Computed values

Formula, System, Method, Remark, "Average O 1s XPS binding-energy shift (initial-state approximation, referenced to the same atoms without the defect) [eV]"
amorphous InGaZnO4 (cooled at 3 K/ps), "12 O atoms (those within 4 Å of the defect) at an O vacancy (charge +2; the missing O was bonded to 1 In, 1 Ga and 2 Zn; nearest metals Zn at 2.1 Å, Zn at 2.3 Å, In at 2.5 Å, Zn at 3.0 Å and Ga at 3.1 Å)", DFT (r2SCAN), "not checked against measurements; a learned potential made the glass; includes a lasting rearrangement of the glass; without the cell's charged background, about 0.2 eV higher per unit of positive charge", 0.18